Calculations on an unsupported (-101) nanosheet comprising 5 cationic layers of m-Hf0.5Zr0.5O2 (P21/c) (Hf and Zr ordered on alternating planes, unpassivated) with r²SCAN+rVV10 (remark: this method missed its lab check) yield a (d_1,2 − d_bulk)/d_bulk for cation planes numbered from the face with higher E_vac of -9.9 %, a (d_2,3 − d_bulk)/d_bulk for cation planes numbered from the face with higher E_vac of 0.6 %, a (d_3,4 − d_bulk)/d_bulk for cation planes numbered from the face with higher E_vac of 0.2 % and a (d_4,5 − d_bulk)/d_bulk for cation planes numbered from the face with higher E_vac of -9.4 %.